Computed values

Task: estimate the MACE-MPA-0 (machine-learned potential) result for a 2D sheet of tetragonal BiOI (1L) (remark: doubtful: it includes the strain energy of another functional's geometry).
Answer: formation energy from the elements -1.16 eV atom⁻¹

Task: estimate the PET-MAD-S 1.6+D3(BJ) (machine-learned potential) result for a 2D sheet of WMoSe4 (space group Pmmn) (2 layers thick).
Answer: cleavage energy 0.45 J/m²

Task: estimate the PBEsol result for the (10-10) surface plane of TiTaC2 (space group R-3m) (4.5-Å-thick slab).
Answer: surface formation energy 4.42 J/m²

Q: What does PBE0@PBE give for the (0001) surface plane of beta-Ge3N4 (space group P63/m) (7.7-Å-thick slab)?
A: The electron affinity χ is 4.50 eV.

Q: What does PBE give for the (110) surface plane of TiAuAg2 (space group P4/mmm) (7.1-Å-thick slab) (remark: doubtful: it includes the strain energy of another functional's geometry)?
A: The surface formation energy is 1.14 J/m².

Q: What does PBEsol give for the (010) surface plane of PtPdSi2 (space group Pmn21) (11.1-Å-thick slab)?
A: The work function is 4.91 eV.

Q: What does PBE give for the (100) surface plane of IrNiSi2 (space group Pmn21) (3.5-Å-thick slab)?
A: The surface formation energy is 1.79 J/m².

Q: What does PBE give for a neutral vacancy on the Ge sublattice (V(Ge)) (site 4 of 5) in Si6CGe5 (space group P3m1) (36-atom host supercell)?
A: The mean outward relaxation of the nearest neighbours around the defect is -0.661 angstrom and the maximum host-atom displacement is 2.469 angstrom.

Task: estimate the LDA result for the (100) surface of MgZr2TiBi2 (space group Immm) (4.2 Å film).
Answer: D(E) averaged from about 0.2 eV below to about 0.2 eV above EF 1.195 states/eV per atom

Task: estimate the PBEsol result for the (101) surface of CsMn2P2 (space group I4/mmm) (7.3 Å film).
Answer: work function 3.82 eV

Task: estimate the PBEsol result for the (010) surface plane of CoNiSi2 (space group Pmn21) (5.2-Å-thick slab).
Answer: work function 4.99 eV

Task: estimate the LDA result for a neutral vacancy on the Al sublattice (V(Al)) (site 2 of 4) in GaAl4As4Sb (space group Cm) (30-atom host supercell) (remark: doubtful).
Answer: M_tot per cell 0.265 Bohr magnetons and largest atomic spin magnetic moment 0.076 Bohr magnetons